Q: What does r²SCAN give for Y2Pt3Ga9 (C2/c)?
A: The N_4d(E$_F$) of Y in states/(eV·Y atom) is 0.75, the N_5d(E$_F$) of Pt in states/(eV·Pt atom) is 0.40, the N_4s(E$_F$) of Ga in states/(eV·Ga atom) is 0.16 and the N_4p(E$_F$) of Ga in states/(eV·Ga atom) is 0.18.

Task: estimate the r²SCAN result for ordered Zr$_{2.5}$Ti$_{0.5}$Au (P$\bar{4}$m2).
Answer: density of states at the Fermi level 0.86 per eV per atom

Q: What does r2SCAN+U give for VSb$_3$(PO$_4$)$_4$ (Pm)?
A: The effective hole mass parallel to b is 0.61 m_0, the hole effective mass at 4° from the a* axis is 4.4 m_0 and the hole effective mass at 4° from the c axis is 16 m_0.

Q: What does r²SCAN give for LaCo$_2$Zn$_3$ (Pmma)?
A: The lanthanum 5d occupation number per atom is 2.9, the normalized first moment of the occupied La 5d projected density of states about E$_F$ is -2.33 eV, the lanthanum 4f occupation number per atom is 0.2, the normalized first moment of the occupied La 4f projected density of states about E$_F$ is -1.59 eV, the cobalt 3d occupation number per atom is 7.9 and the normalized first moment of the occupied Co 3d projected density of states about E$_F$ is -2.08 eV.